Calculated properties

compound; case; functional; remark; log10 of the uptake rate on H-terminated SiGe over that on SiO2 (400 °C); log10 of the uptake rate on H-terminated SiGe over that on SiO2 (500 °C); log10 of the uptake rate on H-terminated SiGe over that on SiO2 (600 °C)
Si0.5Ge0.5(100)-(2×1), with one H on each dimer atom versus amorphous SiO2 with 4.1 OH per nm²; initial uptake of SiH4 with no inhibitor, precursor at 10 Pa; transition-state theory on r2SCAN+rVV10 (no better than guessing on published processes); "this method missed its lab check on sticking probabilities; first steps on ideal surfaces, not a film's selectivity; one patch of a glass that a learned potential made; the slab has a lower form; this approach missed its lab check on selectivity"; -4.6; -3.8; -3.1